Computed values

Calculations on a (011) slab of LiTl2In3F12 (P2_1/c) with r2SCAN+rVV10 yield a surface formation energy of 0.49 J m⁻².

Calculations on CsV6Sb6 (C2/m) with r2SCAN+rVV10 yield a calculated density of 6.41 g/cm^3, a cohesive energy (E_coh) of 3.96 eV/atom and a DOS at the Fermi level of 0.348 per eV per atom.

With HSE, we obtain for ordered Sn0.75Ge0.25S2 (P2/m) a calculated minimum vertical gap between the valence and conduction bands of 2.16 eV.

Calculations on beta-dicalcium silicate (P2_1/c) with G0W0@r2SCAN yield a minimum vertical band gap from one-shot GW with spin-orbit coupling of 7.86 eV and a smallest vertical gap minus band gap by single-shot GW including spin-orbit effects of 0.00 eV.

Calculations on BaCu8Al3 (I4_1/amd) with a learned potential, on a structure that the potential relaxed and DFT didn't yield a volume after relaxation with a machine-learning interatomic potential instead of DFT of 15.21 A^3/atom, an energy of formation ΔEf from a machine-learned interatomic potential at the geometry optimized with that potential rather than DFT of -0.098 eV/atom and a MLIP energy above competing phases (MLIP-relaxed structure, no DFT relaxation) of 90 meV atom⁻¹.

Calculations on a (001) slab of Ag3As2O7 (Pnma) with r²SCAN yield a surface formation energy of 0.37 J m⁻².

Calculations on Sr3YBiSe3 (I-43m) with r²SCAN yield a calculated energy gap of 1.00 eV.

Calculations on PbCe2ThGe4O16 (C2) with HSE yield a calculated energy gap of 2.37 eV.

With r²SCAN, we obtain for a (01-15) slab of IrPtAlSi3 (R3m) a surface formation energy of 1.41 J m⁻².

With r²SCAN, we obtain for NaMn3Ir2As (P4/nmm) (remark: with spin-orbit coupling) a formation energy with respect to competing phases of 41 meV atom⁻¹.

With HSE, we obtain for Ag2VO2(PO4) (C2/m) a net magnetization of 0.00 μB per atom.

Calculations on potassium hexafluoromolybdate(III) (Ia-3) with r²SCAN (remark: the magnetic order is undecided) yield a largest site-resolved magnetic moment of 1.74 μB, a saturation magnetisation μ_0M_s of 0.19 T and a min(E_non-FM) − EFM of 0.0 meV per magnetic atom.

With r2SCAN+rVV10, we obtain for LiAl7As6S2 (Pbam) a calculated density of 3.33 g/cm^3, a formation energy with respect to competing phases of 22 meV atom⁻¹ and a cohesive energy (E_coh) of 4.07 eV/atom.

With RPBE, we obtain for a (001) slab of Li2ThGe2 (I4/mmm) an adsorption energy of intact N2 (RPBE) of -0.89 eV.

Calculations on Cu2CdGeTe2S2 (C2) with r2SCAN+rVV10 yield a mean atomic volume of 23.6 A^3/atom.

When AlN (hexagonal, P63mc) is measured, the Young's modulus is 310 GPa. When AlN (wurtzite, P63mc) is measured, the shear modulus is 154 GPa (single crystal, indentation). Calculations on 6H-AlN (P63mc) with r²SCAN yield a shear modulus of elasticity of 133 GPa and an elastic modulus (E) of 329 GPa.